MEAM (force field) predicts that hcp Fe (biaxial ε∥ = +0.5%, (0001) plane) has an E_strained − E_unstrained of 0.523 meV/atom and a mean in-plane normal stress in the tension-positive convention of 1.381 GPa.